Calculated properties

With r²SCAN, we obtain for a dilute Sb solute in PtGe64 (R-3m) a heat of solution of Sb of 0.83 eV, a heat of solution of Sb at saturation of 1.21 eV and a change of volume by one atom of Sb of 16.1 Å³.